DFT-HSE06 run on cadmium ferrite (CdFe2O4) finished: calculated band gap = 3.4 eV [measured: band gap 2.3 eV]
DFT-HSE06 run on Li2GeS3 in Cmc2_1, #36 finished: calculated band gap = 3.5 eV
r2SCAN+U run on Ba8CdNi7F32 in P1 finished: calculated band gap = 5.0 eV
DFT-HSE06 run on Sr3P2 in R-3 finished: calculated band gap = 1.7 eV